Computed values

GGA-PBEsol predicts that Mo₅B₆ (No. 65) (+3% (010) biaxial strain, out-of-plane dimension fixed) has a mean distance to the nearest neighbour of 2.077 Å, a shortest distance from Mo to its first shell of neighbours of 2.308 Å and a longest distance from Mo to its first shell of neighbours of 2.503 Å.

GGA-PBEsol gives Al₄O₅ (No. 63) (constrained to the Fe₄O₅ lattice) a mean distance to the nearest neighbour of 1.854 Å and a mean distance from the Al site to its 6 nearest neighbours of 2.055 Å.

GGA-PBE predicts that antiperovskite Fe₃RhN (No. 221) (+1% (001) biaxial strain, out-of-plane dimension fixed) has a mean distance to the nearest neighbour of 2.094 Å, a shortest distance from Fe to its first shell of neighbours of 1.924 Å and a longest distance from Fe to its first shell of neighbours of 1.943 Å.

PBE+D3(BJ) gives Zr₂SSeTe₂ (No. 156) (constrained to the Mo₂SSeTe₂ lattice) a mean distance to the nearest neighbour of 2.666 Å and a mean distance from the Zr site to its 6 nearest neighbours of 2.728 Å.

r²SCAN gives Th2Cu (I4/mcm) (on the lattice of Th2Au) a mean distance to the nearest neighbour of 3.122 Å and a mean distance from the Cu site to its 10 nearest neighbours of 3.145 Å.

r²SCAN gives zinc-blende mercury(II) selenide (No. 216) (+2.4% (001) biaxial strain, out-of-plane dimension fixed) a mean distance to the nearest neighbour of 2.725 Å, a shortest distance from Se to its first shell of neighbours of 2.725 Å and a longest distance from Se to its first shell of neighbours of 2.725 Å.

GGA-PBE predicts that InGaP2 (R3m) (+2% biaxial strain in the (0001) plane, other dimensions held) has a mean distance to the nearest neighbour of 2.471 Å, a shortest distance from In to its first shell of neighbours of 2.557 Å and a longest distance from In to its first shell of neighbours of 2.595 Å.

GGA-PBEsol gives Hf₂ZrMoN₄ (No. 156) (uniaxial ε_[112̄0] = +2.4%, ε⊥ = 0) a mean distance to the nearest neighbour of 2.243 Å, a shortest distance from N to its first shell of neighbours of 2.211 Å and a longest distance from N to its first shell of neighbours of 2.356 Å.

GGA-PBE predicts that Ca2WN2 (C2/m) (+3% biaxial strain in the (100) plane, other dimensions held) has a mean distance to the nearest neighbour of 2.141 Å, a shortest distance from Ca to its first shell of neighbours of 2.413 Å and a longest distance from Ca to its first shell of neighbours of 2.736 Å.

GGA-PBE gives a sheet of WMo2ReS8 (+2.4% biaxial strain in its plane) a mean distance to the nearest neighbour of 2.413 Å, a height between the outermost atoms of 3.073 Å, a shortest distance from Mo to its first shell of neighbours of 2.415 Å and a longest distance from Mo to its first shell of neighbours of 2.475 Å.

GGA-PBEsol gives FeB-type YNi (+2.25% (100) biaxial strain, out-of-plane dimension fixed) a mean distance to the nearest neighbour of 2.688 Å, a shortest distance from Ni to its first shell of neighbours of 2.515 Å and a longest distance from Ni to its first shell of neighbours of 2.515 Å.

GGA-PBEsol gives VNiSi (F-43m) (on the lattice of TaNiSi) a mean distance to the nearest neighbour of 2.429 Å and a mean distance from the V site to its 4 nearest neighbours of 2.429 Å.

GGA-PBE predicts that Mg2Zn2Se3Te (P3m1) (on the lattice of Mg2Cd2Se3Te) has a mean distance to the nearest neighbour of 2.652 Å and a mean distance from the Zn site to its 4 nearest neighbours of 2.660 Å.

GGA-PBEsol gives Ga3P2As (P3m1) (+1.8% shear strain between [1-100] and [0001]) a mean distance to the nearest neighbour of 2.365 Å, a shortest distance from Ga to its first shell of neighbours of 2.351 Å and a longest distance from Ga to its first shell of neighbours of 2.446 Å.

r²SCAN+D3(BJ) predicts that CdI2-type stannic selenide (+5.4% shear, axes [11̄00] and [0001]) has a mean distance to the nearest neighbour of 2.706 Å, a shortest distance from Sn to its first shell of neighbours of 2.706 Å and a longest distance from Sn to its first shell of neighbours of 2.725 Å.

GGA-PBE gives a two-dimensional crystal of Hf₆S₁₀TeSe (+2% in-plane biaxial strain) a mean distance to the nearest neighbour of 2.586 Å, a height between the outermost atoms of 3.337 Å, a shortest distance from Te to its first shell of neighbours of 2.918 Å and a longest distance from Te to its first shell of neighbours of 2.932 Å.

GGA-PBEsol predicts that Ti₂TaVO₈ (No. 25) (+1.5% shear, axes [100] and [001]) has a mean distance to the nearest neighbour of 1.859 Å, a shortest distance from Ti to its first shell of neighbours of 1.812 Å and a longest distance from Ti to its first shell of neighbours of 1.985 Å.

GGA-PBE predicts that CdSnSeTe (No. 160) (constrained to the PbSnSeTe lattice) has a mean distance to the nearest neighbour of 2.910 Å and a mean distance from the Cd site to its 6 nearest neighbours of 3.146 Å.

GGA-PBEsol gives Al2NP (R3m) (-3% uniaxial strain along [1-100], other dimensions held) a mean distance to the nearest neighbour of 2.006 Å, a shortest distance from P to its first shell of neighbours of 2.237 Å and a longest distance from P to its first shell of neighbours of 2.328 Å.

PBE+D3(BJ) gives HfZrV₂S₈ (No. 10) (+2.25% shear, axes [010] and [100]) a mean distance to the nearest neighbour of 2.408 Å, a shortest distance from V to its first shell of neighbours of 2.383 Å and a longest distance from V to its first shell of neighbours of 2.400 Å.

GGA-PBE predicts that AuCuFe₂P₂ (No. 115) (constrained to the AuCuFe₂As₂ lattice) has a mean distance to the nearest neighbour of 2.371 Å and a mean distance from the P site to its 5 nearest neighbours of 2.513 Å.

r²SCAN predicts that Sn₄SSe₃ (No. 47) (constrained to the Ge₄SSe₃ lattice) has a mean distance to the nearest neighbour of 2.765 Å and a mean distance from the Sn site to its 6 nearest neighbours of 2.784 Å.

GGA-PBE predicts that NdS (neodymium monosulfide) (No. 225) (+2% (001) biaxial strain, out-of-plane dimension fixed) has a mean distance to the nearest neighbour of 2.892 Å, a shortest distance from S to its first shell of neighbours of 2.892 Å and a longest distance from S to its first shell of neighbours of 2.949 Å.

GGA-PBE predicts that a two-dimensional crystal of Sn₂PtS₄Se₂ (-0.8% in-plane biaxial strain) has a mean distance to the nearest neighbour of 2.498 Å, a height between the outermost atoms of 3.038 Å, a shortest distance from Se to its first shell of neighbours of 2.526 Å and a longest distance from Se to its first shell of neighbours of 2.702 Å.

GGA-PBEsol gives Sc₂GaAlN₄ (No. 156) (+1.6% (0001) biaxial strain, out-of-plane dimension fixed) a mean distance to the nearest neighbour of 1.991 Å, a shortest distance from N to its first shell of neighbours of 1.883 Å and a longest distance from N to its first shell of neighbours of 2.147 Å.

GGA-PBE predicts that a two-dimensional crystal of Re₂S₂SeTe has a mean distance to the nearest neighbour of 2.467 Å, a height between the outermost atoms of 3.811 Å, a lattice constant a of 3.137 Å, a lattice constant b of 5.835 Å and a mean distance from the Re site to its 6 nearest neighbours of 2.544 Å.

GGA-PBE gives Al₂Te₃ (dialuminum tritelluride) (No. 146) (+3% shear, axes [11̄00] and [0001]) a mean distance to the nearest neighbour of 2.601 Å, a shortest distance from Te to its first shell of neighbours of 2.537 Å and a longest distance from Te to its first shell of neighbours of 3.018 Å.

GGA-PBE predicts that RuPtCu₂Al₈ (No. 5) (+1% (001) biaxial strain, out-of-plane dimension fixed) has a mean distance to the nearest neighbour of 2.568 Å, a shortest distance from Cu to its first shell of neighbours of 2.524 Å and a longest distance from Cu to its first shell of neighbours of 2.657 Å.

GGA-PBEsol gives GeSiO4 (P-421m) (+2.4% biaxial strain in the (001) plane, other dimensions held) a mean distance to the nearest neighbour of 1.802 Å, a shortest distance from Ge to its first shell of neighbours of 1.885 Å and a longest distance from Ge to its first shell of neighbours of 1.950 Å.

GGA-PBE predicts that Ru₄Ge₃C (No. 146) (uniaxial ε_[0001] = +1.5%, ε⊥ = 0) has a mean distance to the nearest neighbour of 2.197 Å, a shortest distance from C to its first shell of neighbours of 2.050 Å and a longest distance from C to its first shell of neighbours of 2.135 Å.

rev-vdW-DF2 predicts that TiHfSe₄ (No. 164) (constrained to the TiPtSe₄ lattice) has a mean distance to the nearest neighbour of 2.602 Å and a mean distance from the Hf site to its 6 nearest neighbours of 2.641 Å.

GGA-PBEsol predicts that CoNi₇Si₃Ge (No. 6) (uniaxial ε_[001] = +2.4%, ε⊥ = 0) has a mean distance to the nearest neighbour of 2.321 Å, a shortest distance from Co to its first shell of neighbours of 2.303 Å and a longest distance from Co to its first shell of neighbours of 2.693 Å.